PBEsol on HSE06 geometries run on cubic Y2O3, Al_Y-H_i associate, charge 0, spin 1/2, on the Y site with 6 O at a mean 2.28 Å, about C1 symmetry, nucleus: H with 1 O at 1.90 Å and 4 Y at 2.27 to 2.70 Å, part of the defect and with the most spin (remark: this charge is never the stable one) finished: ¹H isotropic hyperfine coupling constant = 817 MHz, ¹H dipolar hyperfine coupling T (A∥ = a_iso + 2T) = -1.59 MHz, net spin within the atom's Voronoi cell = 0.487 electrons
r2SCAN on HSE06 geometries run on HfO2 in Pca21, no. 29, F_O-H_i associate, charge -1, spin 1/2, on the O site with 3 Hf at a mean 2.10 Å, about C1 symmetry, nucleus: H with 3 Hf at 1.98 to 2.19 Å, 1 F at 2.09 Å and 1 O at 2.22 Å, part of the defect, 1.98 Å from the atom with the most spin (remark: this charge is never the stable one; the electron may be partly the host's own) finished: ¹H isotropic hyperfine coupling constant = -19.8 MHz, ¹H dipolar hyperfine coupling T (A∥ = a_iso + 2T) = 5.73 MHz, net spin within the atom's Voronoi cell = 0.082 electrons